DFT results

glassy Ga2O3, Ga atom (with a share of the trapped electrons; neighbours O at 1.89, 1.90 and 1.90 Å; nearest metal Ga at 2.44 Å; 3.6 Å from the defect) at interstitial H (charge -1; as a hydroxyl; nearest metals Ga at 2.4 Å, Ga at 2.5 Å, Ga at 2.6 Å, Ga at 2.6 Å and Ga at 2.9 Å)
functional: DFT-r2SCAN
remark: such values missed their lab check; a learned potential made the glass; metals trap two of the electrons; includes a lasting rearrangement of the glass
gallium-71 quadrupolar coupling C_Q: -27.6 MHz
EFG asymmetry parameter η: 0.38

amorphous oxide of Ga and Zn in the atomic ratio 5:1, Ga atom (bonded to 4 O; to 5 O without the defect; 3.70 Å from the defect) at interstitial H (charge -1; as a hydroxyl; nearest metals Ga at 2.3 Å, Ga at 2.6 Å, Ga at 2.7 Å, Zn at 3.0 Å and Ga at 3.2 Å)
functional: HSE06 on r²SCAN geometries
remark: such values missed their lab check; a learned potential made the glass; metals trap two of the electrons; includes a lasting rearrangement of the glass
gallium-71 quadrupolar coupling C_Q: -20.2 MHz

non-crystalline In–Ga–Zn oxide with [In]:[Ga]:[Zn] = 1:3:2, Ga atom (bonded to 6 O; to 5 O without the defect; 2.40 Å from the defect) at interstitial H (charge -1; as a hydroxyl; nearest metals Ga at 2.4 Å, Zn at 2.5 Å, In at 2.6 Å, Zn at 2.8 Å and Zn at 2.8 Å)
functional: DFT-r2SCAN
remark: such values missed their lab check; a learned potential made the glass; metals trap two of the electrons, and in HSE06 such forms are almost never as stable as charge +1
gallium-71 quadrupolar coupling C_Q: -12.7 MHz
EFG asymmetry parameter η: 0.11

amorphous oxide of Ga and Zn in the atomic ratio 2:1, Ga atom (bonded to 4 O; 3.67 Å from the defect) at interstitial H (charge +1; as a hydroxyl; nearest metals Zn at 2.4 Å, Ga at 2.5 Å, Ga at 2.8 Å, Ga at 2.8 Å and Ga at 2.9 Å)
functional: LAK on r²SCAN geometries
remark: such values missed their lab check; a learned potential made the glass; includes a lasting rearrangement of the glass
gallium-71 quadrupolar coupling C_Q: -11.7 MHz

a-InGaZnO4 cooled at a rate of 3 × 10¹² K/s, Ga atom (bonded to 4 O at 1.82 to 1.95 Å), defect-free, melt-quenched sample 6
functional: HSE06 on r²SCAN geometries
remark: such values missed their lab check; a learned potential made the glass
gallium-71 quadrupolar coupling C_Q: 25.7 MHz

amorphous oxide of In and Ga in the atomic ratio 1:2, Ga atom (bonded to 5 O at 1.87 to 2.09 Å), defect-free, melt-quenched sample 5
functional: HSE06 on r²SCAN geometries
remark: such values missed their lab check; a learned potential made the glass
gallium-71 quadrupolar coupling C_Q: 15.3 MHz

non-crystalline In–Ga–Zn oxide with [In]:[Ga]:[Zn] = 2:1:2, Ga atom (bonded to 4 O; 2.94 Å from the defect) at an O vacancy holding two H (charge +2; as one H on metal and a hydroxyl; the missing O was bonded to 3 In and 1 Zn; nearest metals Zn at 1.9 Å, In at 2.1 Å, In at 2.2 Å, Ga at 3.7 Å and In at 3.8 Å)
functional: LAK on r²SCAN geometries
remark: such values missed their lab check; a learned potential made the glass
gallium-71 quadrupolar coupling C_Q: -10.4 MHz

amorphous In-Ga-Zn oxide (In:Ga:Zn = 2:3:1), Ga atom (bonded to 4 O; 3.13 Å from the defect) at interstitial H (charge -1; as a hydroxyl; nearest metals Zn at 2.3 Å, Ga at 2.5 Å, In at 2.7 Å, In at 3.0 Å and Ga at 3.1 Å)
functional: HSE06 on r²SCAN geometries
remark: such values missed their lab check; a learned potential made the glass; it may ionize in a larger cell; metals trap two of the electrons, and in HSE06 such forms are almost never as stable as charge +1; includes a lasting rearrangement of the glass
gallium-71 quadrupolar coupling C_Q: 23.2 MHz